DFT results

compound	system	method	remark	initial-state Ga 1s binding-energy shift (relative to its element's mean in the defect-free film) [eV]	initial-state Ga 1s binding-energy shift (relative to the same atom without the defect) [eV]
amorphous InGaZnO4 (cooled at 270 K/ps)	Ga atom (bonded to 5 O; 3.51 Å from the defect) at an O vacancy holding one H (charge -1; as H on metal; the missing O was bonded to 1 In and 3 Zn; nearest metals In at 1.6 Å, In at 1.8 Å, Zn at 2.0 Å, Zn at 3.6 Å and In at 3.9 Å)	r²SCAN	not checked against measurements; a learned potential made the glass; metals trap two of the electrons, and in HSE06 such forms are almost never as stable as charge +1; includes a lasting rearrangement of the glass; without the cell's charged background, about 0.2 eV higher per unit of positive charge; with the core hole its sign may differ	-0.12	0.03